DFT results

With r2SCAN-D4/SMD//B3LYP-D4, we obtain for the aqueous cleavage of the Si-N bond of SiF-NH at a corner of the cage Si4(NH)6, whose other corners bear H (a cluster model of silicon nitride) by HF with H3O⁺ (3 further explicit waters, etchant at 1 mol/L, its parts already together, associative path) (remark: this method missed its lab check; the change with temperature is unreliable; ωB97M-V's Si-N barriers are far below those from measured etch rates) a log₁₀(k$_{TST}$/s⁻¹) per bond (80 °C, [preassociated etchant] = 1 M) of 11.3.
Calculations on Si-C bond breaking by HF in the water-solvated Si(OH)$_{2}$F-CH$_{3}$ cluster model of a low-permittivity organosilicate (3 further explicit waters, etchant at 1 mol/L, associative path) with PBE0-D3(BJ)/SMD//B3LYP-D4 (remark: this method missed its lab check; the change with temperature is unreliable) yield a lg(k/s⁻¹) per bond from Eyring theory at 80 °C and c(etchant) = 1 mol/L of -10.6.
With ωB97M-V/C-PCM//B3LYP-D4, we obtain for the aqueous cleavage of the Si-C bond of Si(NH2)3-CH2SiH3 (a cluster model of SiCN) by HF (3 further explicit waters, etchant at 1 mol/L, associative path) (remark: this method missed its lab check; the change with temperature is unreliable; probably overstates the barrier, as another protonated group would leave first) a lg(k/s⁻¹) per bond from Eyring theory at 80 °C and c(etchant) = 1 mol/L of -4.8.
Calculations on the Ge-H cleavage reaction between the HF$_{2}$⁻ anion and SiGe in aqueous media (cluster model: Ge(SiH$_{3}$)$_{3}$-H) (3 further explicit waters, etchant at 1 mol/L, direct path with no adduct) with r2SCAN-D4/SMD//B3LYP-D4 (remark: this method missed its lab check; the change with temperature is unreliable; ωB97M-V's barriers for Ge and SiGe are far above those from measured etch rates) yield a lg(k/s⁻¹) per bond from Eyring theory at 80 °C and c(etchant) = 1 mol/L of -7.3.
Calculations on Al-O scission by HO$_{2}$⁻(aq) (no O-O scission in the anion, Al$_{2}$O$_{3}$ modeled as the cluster Al(OH)$_{2}$(H$_{2}$O)-OAl(OH)$_{2}$(H$_{2}$O)) (3 further explicit waters, etchant at 1 mol/L, a path on which the metal first binds the new group) with LC-ωPBE-D3(BJ)/SMD//B3LYP-D4 (remark: this method missed its lab check; the change with temperature is unreliable; the metal has fewer neighbors than in many solids, so may react far more easily than its film; the metal may hold too few waters; ωB97M-V's barriers on metals are below measured ones; forms with a further bridge, which can be much lower, were left out) yield a lg(k/s⁻¹) per bond from Eyring theory at 80 °C and c(etchant) = 1 mol/L of 5.0.
Calculations on In-Sb bond breaking by H$_{3}$PO$_{4}$(aq) in InSb modeled as an In(OH)$_{2}$(H$_{2}$O)-SbH$_{2}$ cluster (3 further explicit waters, etchant at 1 mol/L, a path on which the metal first binds the new group) with PBE0-D3(BJ)/SMD//B3LYP-D4 (remark: this method missed its lab check; the change with temperature is unreliable; the metal has fewer neighbors than in many solids, so may react far more easily than its film; the metal may hold too few waters; ωB97M-V's barriers on metals are below measured ones) yield a lg(k/s⁻¹) per bond from Eyring theory at 80 °C and c(etchant) = 1 mol/L of -4.1 and a lg(k/s⁻¹) per bond from Eyring theory at 160 °C and c(etchant) = 1 mol/L of -1.0.
With DLPNO-CCSD(T)/CBS//B3LYP-D4 plus ωB97M-V/SMD solvation, we obtain for Si–Cl bond cleavage in SiCl(OH)$_{2}$-Cl by HF$_{2}$⁻ in aqueous solution (3 further explicit waters, etchant at 1 mol/L, associative path) (remark: this method missed its lab check; the change with temperature is unreliable) a lg(k/s⁻¹) per bond from Eyring theory at 80 °C and c(etchant) = 1 mol/L of 5.7.
Calculations on the aqueous cleavage of the Si-N bond of Si(NH2)2F-NHSiH3 (a cluster model of silicon nitride) by OH⁻ with N(CH3)4⁺ (3 further explicit waters, etchant at 1 mol/L, its parts already together, associative path) with r2SCAN-D4/SMD//B3LYP-D4 (remark: this method missed its lab check; the change with temperature is unreliable; probably overstates the barrier, as another protonated group would leave first; ωB97M-V's Si-N barriers are far below those from measured etch rates) yield a log₁₀(k$_{TST}$/s⁻¹) per bond (80 °C, [preassociated etchant] = 1 M) of 5.1.
With PBE0-D3(BJ)/SMD//B3LYP-D4, we obtain for the aqueous cleavage of the Hf-O bond of Hf(OH)3-OSi(OH)3 (a cluster model of a silicate of Hf) by F⁻ (3 further explicit waters, etchant at 1 mol/L, a path on which the metal first binds the new group) (remark: this method missed its lab check; the change with temperature is unreliable; the metal has fewer neighbors than in many solids, so may react far more easily than its film; the metal may hold too few waters; ωB97M-V's barriers on metals are below measured ones; forms with a further bridge, which can be much lower, were left out) a lg(k/s⁻¹) per bond from Eyring theory at 80 °C and c(etchant) = 1 mol/L of 6.2.
With ωB97M-V/C-PCM//B3LYP-D4, we obtain for the aqueous cleavage of the Si-Si bond of Si(SiH3)3-SiH3 (a cluster model of silicon) by water (3 further explicit waters, in pure water, direct path with no adduct) (remark: this method missed its lab check; the change with temperature is unreliable) a log10 of the pseudo-first-order Eyring rate constant per bond in s⁻¹ at 80 °C in pure water of -13.2 and a log10 of the pseudo-first-order Eyring rate constant per bond in s⁻¹ at 160 °C in pure water of -9.7.
With PBE0-D3(BJ)/SMD//B3LYP-D4, we obtain for Ge-O bond breaking by HF(aq) in GeO$_{2}$ modeled as a GeCl(OH)$_{2}$-OGeH$_{3}$ cluster (3 further explicit waters, etchant at 1 mol/L, associative path) (remark: this method missed its lab check; the change with temperature is unreliable) a lg(k/s⁻¹) per bond from Eyring theory at 80 °C and c(etchant) = 1 mol/L of 5.8.
Calculations on the aqueous cleavage of the Si-N bond of Si(OH)3-NHCH3 (a cluster model of SiCN) by HF2⁻ (3 further explicit waters, etchant at 1 mol/L, associative path) with ωB97M-V/C-PCM//B3LYP-D4 (remark: this method missed its lab check; the change with temperature is unreliable; ωB97M-V's Si-N barriers are far below those from measured etch rates) yield a lg(k/s⁻¹) per bond from Eyring theory at 80 °C and c(etchant) = 1 mol/L of 6.9.